Simulation summary

crystal, space group, system, functional, remark, result
rhombohedral Ti7Co6 intermetallic, "R-3m, No. 166", "(10-11)-oriented surface, 12.5-Å-thick slab", hybrid DFT (HSE06), -, density of states within about 0.2 eV of the Fermi level 0.656 states/eV per atom
orthorhombic Al3 Co1 Cu2 Hf2 Zr1(1 1 0) slab, "Amm2, No. 38", 5.6-Å-thick slab, DFT-PBEsol, -, density of states within about 0.2 eV of the Fermi level 0.836 states/eV per atom
hexagonal calcium rhodium indium germanide Ca3RhIn3Ge2(10-10) slab, "P-62m, No. 189", 6.3-Å-thick slab, WC, -, density of states within about 0.2 eV of the Fermi level 0.848 states/eV per atom
rhombohedral IrRh2Ni2Al5 intermetallic, "R3m, No. 160", "(11-20)-oriented surface, 6.2-Å-thick slab", HSE12s, doubtful, density of states within about 0.2 eV of the Fermi level 0.375 states/eV per atom
Y2CuTe, Cmcm, -, hybrid DFT (HSE06), -, density of states within about 0.2 eV of the Fermi level 0.418 states/eV per atom
tetragonal Cl5 Cs2 F1 Ir1, "I4mm, No. 107", -, r2SCAN+D3(BJ), -, density of states within about 0.2 eV of the Fermi level 0.610 states/eV per atom; spin polarisation near the Fermi level -98.89 %; largest spin moment on one atom 0.514 μB
Ga2Al3, R-3m, -, hybrid DFT (HSE06), -, density of states within about 0.2 eV of the Fermi level 0.340 states/eV per atom
trigonal tantalum chromium nitride TaCrN(10-10) slab, "P31m, No. 157", 4.4-Å-thick slab, hybrid DFT (HSE06), -, density of states within about 0.2 eV of the Fermi level 0.197 states/eV per atom; spin polarisation near the Fermi level 47.20 %; largest spin moment on one atom 2.781 μB
Au3In2Sn, P21/m, "(010) surface, 7.7 Å film", HSE03, doubtful, density of states within about 0.2 eV of the Fermi level 0.351 states/eV per atom
VIr8 intermetallic, -, "slab model of the (110) surface, film thickness ~11 Å, {100}-oriented with respect to the parent cubic axes, Co in place of the outermost Ir", SOGGA, -, density of states within about 0.2 eV of the Fermi level 1.282 states/eV per atom; spin polarisation near the Fermi level -32.11 %; largest spin moment on one atom 1.404 μB
Y2IrSi2, -, "(100) film, about 13 Å thick (on the ordered crystal's own axes), with Sc for the outermost Y", DFT-PBEsol, -, density of states within about 0.2 eV of the Fermi level 0.651 states/eV per atom
Mg3ZnIn, C2/m, "(110) surface, 8.1 Å film", DFT (LDA), doubtful, density of states within about 0.2 eV of the Fermi level 0.353 states/eV per atom
TiV5, Cmmm, -, HSEsol, -, density of states within about 0.2 eV of the Fermi level 1.164 states/eV per atom
Zr4PtGa, P4/mcc, "(101) surface, 4.2 Å film", AM05, -, density of states within about 0.2 eV of the Fermi level 1.185 states/eV per atom
orthorhombic barium manganese nitride BaMnN3, "Cmcm, No. 63", -, DFT (r2SCAN), -, density of states within about 0.2 eV of the Fermi level 0.431 states/eV per atom
monoclinic Zr5Ni2 intermetallic, "C2/c, No. 15", "(0 0 1)-oriented surface, 9.3-Å-thick slab", DFT-PBEsol, -, density of states within about 0.2 eV of the Fermi level 1.154 states/eV per atom